DFT results

regular Si atom (as a self-trapping site) near the interface of amorphous HfO2 on amorphous SiO2, distance to interface 1 = 2.9 Å, in a-SiO₂, O coordination number 4 | HSE06 (remark: one site in one model; shallow levels aren't counted) | equilibrium charge state over the entire bandgap of amorphous HfO₂: 0.00 e